First-principles data

Compound  Space group  Theory  Electron effective mass m* [m0]
C4H17N2O12P3Zn2  Pc  r2SCAN+rVV10  0.94
KCdCrF6  P-31c  r2SCAN+U  1.70